First-principles data

Compound	Space group	Method	Volume [Å³ per atom]
tetragonal BaSrHf2O6	No. 123	DFT-PBE	14.5
Be4Zn6Se3STe6	Pm	DFT-PBE	24.2